r²SCAN, of the electrons alone, at long wavelengths predicts that Bi2SiO5 (Cmc21) has a n$_{max}$ − n$_{min}$ of 0.142 and an index of refraction (n) of 2.135. HSE06, of the electrons alone, at long wavelengths gives WSc$_6$O$_{12}$ (#148) a n$_{max}$ − n$_{min}$ of 0.044 and an index of refraction (n) of 2.098. HSE06, on the structure from r²SCAN, of the electrons alone, at long wavelengths gives M-type gadolinium tantalate a n$_{max}$ − n$_{min}$ of 0.104 and an index of refraction (n) of 2.037. HSE06, of the electrons alone, at long wavelengths gives ordered inverse spinel magnesium orthotitanate a n$_{max}$ − n$_{min}$ of 0.018 and an index of refraction (n) of 1.888. In the lab, Mg2TiO4 (cubic, Fd-3m) shows a refractive index of 1.959 (at 589 nm). r²SCAN+U, of the electrons alone, at long wavelengths predicts that Zn2WO4 (C2/c) has a n$_{max}$ − n$_{min}$ of 0.266 and an index of refraction (n) of 2.516. HSE06, of the electrons alone, at long wavelengths gives VMg$_2$BiO$_6$ (#63) a n$_{max}$ − n$_{min}$ of 0.144 and an index of refraction (n) of 1.877. r²SCAN, of the electrons alone, at long wavelengths predicts that α-strontium germanate has a n$_{max}$ − n$_{min}$ of 0.071 and an index of refraction (n) of 1.697. HSE06, of the electrons alone, at long wavelengths predicts that scheelite hafnium germanate has a n$_{max}$ − n$_{min}$ of 0.051 and an index of refraction (n) of 2.029. r²SCAN, of the electrons alone, at long wavelengths predicts that GaLa$_3$O$_6$ (#36) has a n$_{max}$ − n$_{min}$ of 0.024 and an index of refraction (n) of 2.007. HSE06, of the electrons alone, at long wavelengths predicts that La2SiO5 (P21/c) has a n$_{max}$ − n$_{min}$ of 0.036 and an index of refraction (n) of 1.851. As measured, it has a refractive index of 1.855 (at 589 nm, middle principal value). HSE06, on the structure from r²SCAN, of the electrons alone, at long wavelengths predicts that CoAc$_3$O$_6$ (#36) has a n$_{max}$ − n$_{min}$ of 0.080 and an index of refraction (n) of 1.990. HSE06, on the structure from r²SCAN+U, of the electrons alone, at long wavelengths gives low-temperature orthorhombic NiLa$_2$O$_4$ a n$_{max}$ − n$_{min}$ of 0.093 and an index of refraction (n) of 2.146.